* vapor-phase Si2H6 addition to WOF4 producing W(SiH3O)(SiH3)F4: r2SCAN-D4//ωB97X-D3(BJ) (ωB97X-V for some structures) (remark: not checked against measurements) activation enthalpy at 298 K (from separated reactants, singlet path) 152.2 kJ/mol
* a Ge dangling bond (backed by two Si and one Ge) with N in place of the Ge near the interface of SiO2 on relaxed Si0.5Ge0.5(001), 0.5 Å into the Si0.5Ge0.5 from interface 2: hybrid DFT (HSE06) (remark: one site in one model; this method missed its lab check) isotropic Ge-73 hyperfine coupling of the atom with the most spin (charge state -1) -209.7 MHz
* monoclinic ZrO2 (space group P21/c), Nb on Zr's site next to a vacancy of Zr, in its lowest form at each charge: hybrid DFT (HSE06) (remark: the supercell may bias an open shell's anisotropy; its two charges lie on unlike sites or axes; not checked against measurements) transition level above the valence band top at a hydrostatic volume change of -1.5% (-3/-4) 4.795 eV, transition level above the valence band top at a hydrostatic volume change of +1.5% (-3/-4) 4.639 eV, transition level above the valence band top at -2% biaxial strain in the (001) plane (-3/-4) 4.932 eV, transition level above the valence band top at +2% biaxial strain in the (001) plane (-3/-4) 4.571 eV, transition level above the valence band top at -1% strain under uniaxial stress along [100] (-3/-4) 4.750 eV, transition level above the valence band top at +1% strain under uniaxial stress along [100] (-3/-4) 4.671 eV
* bixbyite indium oxide (space group Ia-3), La_{In}, C2 site of the In sublattice, net charge +2, 1x10^20 defects per cm^3, ignoring scattering by free electrons and holes: PBEsol (partly with r2SCAN force constants) + T-matrix and Boltzmann transport (remark: the same calculation in r2SCAN missed its lab check on dopants that give free carriers; the defect's scattering is probably a little low; rough, as an atom is too loosely held to be harmonic) reduction of the lattice thermal conductivity at 300 K 43 %, added thermal resistivity at 300 K 58 m K/kW
* NH2/OH/NH-terminated a-Si2N2O (1.7, 3.4 and 3.4 groups/nm², respectively), etch step (*O)2Si(OH)2 + H2O(g) → (*O)Si(OH)3 + *OH (H2O breaking the Si-O back bond; once the site has reacted with 1 H2O), reaction site: Si, initial bonds to O: 1.60, 1.63, 1.63 and 1.63 Å, bond broken: 1.60 Å, cell area: 1.18 nm²: HSE06-D3(BJ)//r2SCAN+rVV10 (remark: not checked against measurements; its edge-sharing tetrahedra may be unusually reactive; one patch of a glass that a learned potential made; one site of one small amorphous model; the surface is metastable, as it has a lower form) reaction energy (from the separated reactants to the product) -0.65 eV
* a regular Zn-O bond near the interface of amorphous Al2O3 on ZnO(11-20), 0.1 Å into the ZnO from interface 1, total charge 0, reaction: Zn-O + H2 → Zn-H + H-O: HISS (remark: one path at one site in one model; not checked against measurements) reverse barrier 0.39 eV
* decomposition of adsorbed SiHOC(CF3)(CHC(CF3)(O)) to adsorbed hfac and SiH on Rh(100), hfac: hexafluoroacetylacetonate: harmonic transition-state theory on RPBE//rev-vdW-DF2 log10 of the forward rate constant in s⁻¹ (200 °C) 10.4, log10 of the forward rate constant in s⁻¹ (300 °C) 10.8, log10 of the forward rate constant in s⁻¹ (400 °C) 11.1, log10 of the backward rate constant in s⁻¹ (300 °C, per site at unit coverages) 5.3
* gaseous CHFI2, name: fluorodiiodomethane: binary-encounter-Bethe (BEB) theory on Hartree-Fock orbitals with an ωB97M-V threshold (remark: this method missed its lab check) peak total electron-impact ionization cross section 12.7 Å²
* Ge-doped BAs (F-43m, 3.12% of As sites substituted, 1.1×10²¹ cm⁻³), without spin-orbit coupling, periodic arrangement of neutral dopant atoms, undoped bulk r2SCAN cell dimensions: TASK on r2SCAN geometries (remark: not checked against measurements) number of free holes per dopant 1
* Co(0001) slab, initially bare, with H surface coverage of 1.6 atoms per square nanometre, A = 0.63 nm² per surface cell: r2SCAN+rVV10 (remark: from a provisional projection) mean H-Co ICOHP (added H bonded to 3 Co, in an hcp hollow) -1.39 eV, mean H-Co bond order ICOBI (added H bonded to 3 Co, in an hcp hollow) 0.19
* cubic ordered AlSb0.125As0.875 (space group F-43m), P_{i}, atomically ordered alloy: hybrid DFT (HSE06) (remark: a lower state may be missing; the guest may have taken a host atom's site; a charge may not be stable; a further charge may be stable; this method missed its lab check) highest stable charge 3 e
* α-Al2O3 (space group R-3c), S on O's site, charge +4, S relaxed off the site, like an interstitial beside a vacancy, no free-carrier scattering, 1e20 defects/cm³, 300 K, relaxation-time approximation: r2SCAN + T-matrix and Boltzmann transport (remark: this method missed its lab check on dopants that give free carriers; the defect's scattering is probably a little low) phonon frequency (below which 50% of the heat is carried) 3.6 THz, phonon mean free path (below which 50% of the heat is carried) 49 nm